Computed values

Task: estimate the DFT (PBEsol) result for PdNiRh8Ti6 (I4/mmm) (remark: doubtful: the average over energy may be far from the value at the Fermi level itself, and can even change the other way).
Answer: density of states within about 0.4 eV of the Fermi energy 0.756 states/eV per atom

Q: What does SG4 give for a (100) slab of AlPt8 (I4/mmm) (8.3 Å thin film)?
A: The density of states within about 0.2 eV of the Fermi energy is 1.258 states/eV per atom.

Task: estimate the r2SCAN meta-GGA result for RbO8 (C2/m) (remark: doubtful: it includes the strain energy of another functional's geometry).
Answer: ΔE_f -0.24 eV/atom

Task: estimate the r2SCAN meta-GGA result for double perovskite PtNiLa2O6.
Answer: hole effective mass (harmonic mean over directions) 2.467 mₑ and maximum local spin moment 1.619 Bohr magnetons